{"formula": "iron gallium silicide Fe₂GaSi", "sg": "P4/mmm", "case": "substitutional Zn impurity at the Si site, 1 in 8", "xc": "DFT-r2SCAN", "remark": "doubtful: the cells may be in different spin or electronic states, so their differences needn't come from the stated change", "cell parameter a [Å]": 2.791, "lattice parameter c [Å]": 5.708, "average of the 8 shortest interatomic distances from the doping site [Å]": 2.410, "relative change in volume per atom [%]": 2.277}
{"formula": "Si₃Ge₂Sn", "sg": "P1", "xc": "DFT-r2SCAN", "cell parameter a [Å]": 4.023, "lattice constant b [Å]": 8.071, "lattice parameter c [Å]": 9.000}
{"formula": "niobium boride NbB₂", "sg": "P3̄m1", "case": "substitutional Cl impurity at the B site, 1 in 36", "xc": "DFT-r2SCAN", "cell parameter a [Å]": 3.136, "lattice parameter c [Å]": 3.363, "average of the 3 shortest interatomic distances from the doping site [Å]": 2.244, "relative change in volume per atom [%]": 3.372}
{"formula": "Y-Ru-Ni-Ga compound Y₂RuNiGa₄", "sg": "Amm2", "case": "substitutional La impurity at the Y site (next to 10 Ga and 3 Ni), 1 in 8", "xc": "DFT-r2SCAN", "cell parameter a [Å]": 6.905, "lattice constant b [Å]": 4.106, "lattice parameter c [Å]": 10.18, "average of the 13 shortest interatomic distances from the doping site [Å]": 3.162, "relative change in volume per atom [%]": 1.593}
{"formula": "iron aluminum boride Fe₂AlB₂", "sg": "Cmmm", "case": "substitutional Zn impurity at the Al site, 10% Zn", "xc": "DFT-PBEsol", "cell parameter a [Å]": 2.890, "lattice constant b [Å]": 10.99, "lattice parameter c [Å]": 2.799, "average of the 2 shortest interatomic distances from the doping site [Å]": 2.252, "relative change in volume per atom [%]": 0.210}
{"formula": "Ru-Co-Ni-Al compound Ru₃Co₃Ni₂Al₄", "sg": "P2/m", "xc": "DFT-PBEsol", "cell parameter a [Å]": 6.368, "lattice constant b [Å]": 2.906, "lattice parameter c [Å]": 8.090, "∠(a, c) of the conventional cell [degrees]": 107.5}
{"formula": "rubidium cobalt hydride Rb₃CoH₆", "sg": "Fm3̄m", "xc": "DFT-PBEsol", "cell parameter a [Å]": 8.418}
{"formula": "Pt₃SnSeS₇", "sg": "Cm", "xc": "r2SCAN+D3(BJ)", "cell parameter a [Å]": 22.51, "lattice constant b [Å]": 3.594, "lattice parameter c [Å]": 6.212}
{"formula": "ordered Mg₀.₇₅Cd₀.₂₅Se", "sg": "P4̄3m", "case": "substitutional Zn impurity at the Cd site, 1 in 8", "xc": "DFT-r2SCAN", "cell parameter a [Å]": 5.978, "average of the 4 shortest interatomic distances from the doping site [Å]": 2.486, "relative change in volume per atom [%]": -0.719}
{"formula": "calcium scandium gold selenide CaScAuSe₃", "sg": "P2₁/m", "case": "substitutional K impurity at the Ca site, 1 in 4", "xc": "DFT-r2SCAN", "cell parameter a [Å]": 8.119, "lattice constant b [Å]": 3.969, "lattice parameter c [Å]": 9.244, "average of the 7 shortest interatomic distances from the doping site [Å]": 3.212, "relative change in volume per atom [%]": 5.721}
{"formula": "MgCu₂SiS₄", "sg": "Pmn2₁", "case": "substitutional Mo impurity at the Mg site, 1 in 4", "xc": "DFT-HSE06", "cell parameter a [Å]": 7.659, "lattice constant b [Å]": 6.422, "lattice parameter c [Å]": 6.138, "average of the 4 shortest interatomic distances from the doping site [Å]": 2.416, "relative change in volume per atom [%]": -0.554}
{"formula": "sodium calcium lutetium hydride NaCaLuH₆", "sg": "P6̄", "xc": "DFT-HSE06", "cell parameter a [Å]": 5.767, "lattice parameter c [Å]": 3.401}
{"formula": "calcium hafnium zirconium antimonide Ca₂HfZrSb₄", "sg": "P2/m", "case": "substitutional As impurity at the Sb site (next to 3 Ca, 1 Hf and 2 Zr), 1 in 16", "xc": "DFT-r2SCAN", "cell parameter a [Å]": 7.275, "lattice constant b [Å]": 4.202, "lattice parameter c [Å]": 7.672, "average of the 6 shortest interatomic distances from the doping site [Å]": 2.932, "relative change in volume per atom [%]": -1.201}
{"formula": "AgGa3As2Se2", "sg": "P-4m2", "case": "Al substituting for Ga (next to 2 As and 2 Se), 1 in 12", "xc": "DFT-r2SCAN", "cell parameter a [Å]": 3.994, "lattice parameter c [Å]": 11.95, "average of the 4 shortest interatomic distances from the doping site [Å]": 2.434, "relative change in volume per atom [%]": -0.024}
{"formula": "Ga₅P₂As₂Sb", "sg": "C2", "case": "substitutional Si impurity at the Ga site (next to 2 As and 2 P), 1 in 15", "xc": "DFT-r2SCAN", "cell parameter a [Å]": 12.67, "lattice constant b [Å]": 5.651, "lattice parameter c [Å]": 8.991, "average of the 4 shortest interatomic distances from the doping site [Å]": 2.362, "relative change in volume per atom [%]": 0.279}
{"formula": "tantalum niobium carbide TaNb₅C₃", "sg": "R3", "case": "substitutional Ti impurity at the Ta site, 1 in 4", "xc": "DFT-r2SCAN", "cell parameter a [Å]": 5.415, "lattice parameter c [Å]": 14.92, "average of the 3 shortest interatomic distances from the doping site [Å]": 2.167, "relative change in volume per atom [%]": -0.240}
{"formula": "cesium calcium cadmium sulfide Cs₂CaCd₂S₄", "sg": "C2/m", "xc": "DFT-r2SCAN", "cell parameter a [Å]": 16.05, "lattice constant b [Å]": 4.238, "lattice parameter c [Å]": 8.144}
{"formula": "Sn2GeSi", "sg": "C2/m", "xc": "DFT-PBEsol", "cell parameter a [Å]": 7.381, "lattice constant b [Å]": 4.262, "lattice parameter c [Å]": 14.33, "mass density [g/cm3]": 5.059, "avg. NN distance r_NN [Å]": 2.598, "average distance from Si to its 4 nearest neighbors [Å]": 2.554}
{"formula": "Ag₂CdSiSe₂Te₂", "sg": "C2", "case": "substitutional Tl impurity at the Cd site, 1 in 4", "xc": "DFT-r2SCAN", "cell parameter a [Å]": 13.51, "lattice constant b [Å]": 6.181, "lattice parameter c [Å]": 6.134, "average of the 4 shortest interatomic distances from the doping site [Å]": 2.967, "relative change in volume per atom [%]": 1.506}
{"formula": "CrIr3", "sg": "Pm-3m", "case": "Ru substituting for Cr, 1 in 8", "xc": "DFT-r2SCAN", "cell parameter a [Å]": 3.810, "average of the 12 shortest interatomic distances from the doping site [Å]": 2.693, "relative change in volume per atom [%]": 0.326}
{"formula": "Ta5Si3", "sg": "Fmmm", "case": "Pt substituting for Si (10-fold site), 1 in 12", "xc": "DFT-r2SCAN", "cell parameter a [Å]": 9.267, "lattice constant b [Å]": 9.271, "lattice parameter c [Å]": 11.85, "average of the 10 shortest interatomic distances from the doping site [Å]": 2.798, "relative change in volume per atom [%]": 0.764}
{"formula": "indium gallium antimonide InGa₅Sb₆", "sg": "P1", "case": "substitutional Pb impurity at the In site, 1 in 4", "xc": "DFT-r2SCAN", "cell parameter a [Å]": 4.402, "lattice constant b [Å]": 7.630, "lattice parameter c [Å]": 11.64, "average of the 4 shortest interatomic distances from the doping site [Å]": 2.893, "relative change in volume per atom [%]": 1.194}
{"formula": "Ta₄AlC₃ MAX phase", "case": "substitutional Zr impurity at the Al site, 25% Zr", "xc": "DFT-r2SCAN", "cell parameter a [Å]": 3.127, "lattice parameter c [Å]": 24.55, "average of the 12 shortest interatomic distances from the doping site [Å]": 3.154, "relative change in volume per atom [%]": 1.724}
{"formula": "Ti-Mo-Cu compound TiMoCu", "sg": "P4/nmm", "case": "substitutional Zr impurity at the Ti site, 1 in 8", "xc": "DFT-r2SCAN", "cell parameter a [Å]": 3.153, "lattice parameter c [Å]": 8.889, "average of the 9 shortest interatomic distances from the doping site [Å]": 2.758, "relative change in volume per atom [%]": 1.776}